First-principles data

At the DD-PBE0 on HSE06 geometries level, the sulfur–carbon complex (S_Si–C_i) in Si-I (charge +1, spin 1/2, about Cs symmetry, nucleus: Si with 4 Si at 2.35 to 2.36 Å, 3.37 Å from the atom with the most spin, mean of 2 alike) shows a ∫(ρ↑ − ρ↓) dV over the atom's Voronoi cell of 0.030 electrons. According to PBEsol on HSE06 geometries, P on N's site in β-Si3N4 (space group P63/m) (charge +1, spin 1/2, on the N site with 3 Si at a mean 1.73 Å, about C3h symmetry, nucleus: Si with 4 N at 1.72 to 1.74 Å, 3.97 Å from the atom with the most spin, mean of 6 alike) (remark: this charge is never the stable one) has a ∫(ρ↑ − ρ↓) dV over the atom's Voronoi cell of 0.000 electrons. According to DD-PBE0 on HSE06 geometries, the nitrogen–oxygen complex (N_i–O_i) in 4H-SiC (4H polytype, charge 0, spin 1/2, about Cs symmetry, nucleus: Si with 1 N at 1.72 Å and 3 C at 1.84 to 1.88 Å, 1.72 Å from the atom with the most spin) (remark: this charge is never the stable one) has a ∫(ρ↑ − ρ↓) dV over the atom's Voronoi cell of 0.001 electrons. At the HSE06 level, the fluorine–fluorine complex (FO–FO) in α-quartz SiO2 (charge +1, spin 1/2, about C1 symmetry, nucleus: Si with 3 O at 1.59 to 1.60 Å, with the most spin) (remark: this charge is never the stable one) shows a ∫(ρ↑ − ρ↓) dV over the atom's Voronoi cell of 0.405 electrons, a s contribution to the site's PAW-sphere spin magnetisation of 0.057 electrons, a l = 1 component of the spin population in the atom's PAW sphere of 0.097 electrons and a d contribution to the site's PAW-sphere spin magnetisation of 0.028 electrons. At the r2SCAN on HSE06 geometries level, interstitial Ta in monoclinic HfO2 (space group P21/c) (charge 0, spin 1/2, about C1 symmetry, nucleus: Hf with 7 O at 2.02 to 2.23 Å, 3.35 Å from the atom with the most spin) shows a ∫(ρ↑ − ρ↓) dV over the atom's Voronoi cell of 0.001 electrons.